DFT results

* germanium carbide [Cm, monoclinic]: DFT (r2SCAN) (remark: doubtful: it includes the strain energy of another functional's geometry) formation enthalpy 0.71 eV per atom